Simulation summary

At the DFT (PBEsol) level, Ga6HfNi2Zr3 in #160 shows an E_form of -0.6 eV/atom.

At the PET-OMat-S (machine-learned potential) level, tetragonal InTe in #140 shows an E_form of -0.3 eV/atom. Measurements on it find a formation enthalpy of -17.2 kcal/mol, or -0.373 eV/atom (298 K).

At the DFT-LDA level, AsK2Na in #216 shows an E_form of -0.4 eV/atom.

At the DFT (PBEsol) level, Co6MoNb in #123 shows an E_form of -0.1 eV/atom.

According to r2SCAN+rVV10, AuInMg2 in #65 has an E_form of -0.3 eV/atom.

At the SevenNet-0 (machine-learned potential) level, AlAsO4 in #82 shows an E_form of -2.0 eV/atom. In experiments on AlAsO4 (P3121), the formation enthalpy is -1431.1 kJ/mol (298.15 K).

According to HSE06 hybrid DFT, K3NaCu2As2 in Pm has an E_form of -0.4 eV/atom.

At the DFT (PBEsol) level, CuIn2 in P4/mmm shows an E_form of 0.1 eV/atom.

According to SOGGA11, CdHg3Se5Zn in #44 has an E_form of -0.4 eV/atom.

According to PET-MAD-S 1.6 (machine-learned potential), wurtzite AlAs in P63mc has an E_form of -0.6 eV/atom. Experimentally, AlAs (F-43m) has a formation enthalpy of -27 kcal/mol.

At the SCAN level, Ba3As5PN8O6 in P1 (remark: doubtful: it includes the strain energy of another functional's geometry) shows an E_form of -1.1 eV/atom.

According to r2SCAN meta-GGA, CaMg2S2Se in #71 has an E_form of -1.8 eV/atom.

According to r2SCAN+D3(BJ), CdMgS2Te2Zn2 in #3 has an E_form of -0.8 eV/atom.

At the mBEEF level, Al2C2Ca in #164 shows an E_form of -0.4 eV/atom.

According to AM05, NbTaZr in #107 has an E_form of 0.1 eV/atom.

According to DFT (PBEsol), InO7SbY2 in #40 has an E_form of -2.6 eV/atom.